Computed values

The reaction O-H* + AlMe2(OiPr) → O-AlMe(OiPr)* + CH4 (AlMe2(OiPr) = isopropoxodimethylaluminium) on a-HfO2 (6.7 OH/nm²) (1.19 nm² periodic slab, gas held at 10 Pa) was studied in transition-state theory on r²SCAN+rVV10 (remark: this method missed its lab check on sticking probabilities; includes a rearrangement of the surface; one patch of a glass that a learned potential made; with estimated vibrations), where its log10 of the site-normalized net reaction rate in s⁻¹ at 150 °C, with competing channels neglected equals 3.1, its log10 of the site-normalized net reaction rate in s⁻¹ at 250 °C, with competing channels neglected equals 4.2, its log10 of the site-normalized net reaction rate in s⁻¹ at 350 °C, with competing channels neglected equals 4.3 and its log10 of the site-normalized net reaction rate in s⁻¹ at 450 °C, with competing channels neglected equals 4.3. Within transition-state theory on rev-vdW-DF2//r²SCAN+rVV10, the reaction Mo(MeCp)(CO)2(NO) → O* + C8H7MoNO2* (Mo(MeCp)(CO)2(NO) = dicarbonyl(methylcyclopentadienyl)(nitrosyl)molybdenum) at a full inhibitor layer of butanethiol (bound by BuSH → C4H9S* + ½ H2; 5.9 per nm²) on bare (110) face of molybdenum (1.54 nm² periodic slab, gas held at 10 Pa) (remark: not checked against measurements; from a constrained structure, not a true saddle; the final products' energy is unknown; the top may be a constrained point on the way into the layer; with estimated vibrations) is found to have a log10 of the site-normalized net reaction rate in s⁻¹ at 150 °C, with competing channels neglected of -48.5, a log10 of the site-normalized net reaction rate in s⁻¹ at 250 °C, with competing channels neglected of -40.0 and a log10 of the site-normalized net reaction rate in s⁻¹ at 350 °C, with competing channels neglected of -34.2.